Task: estimate the PET-OMat-S (machine-learned potential) result for HfNbO4(100) (Pmmn, orthorhombic) (t_film = 7.1 Å).
Answer: E_surf 0.84 J m-2

Q: What does PBEsol give for NiAgIn4(100) (I422, tetragonal) (t_film = 6.7 Å)?
A: The E_vac − E_F is 4.22 eV.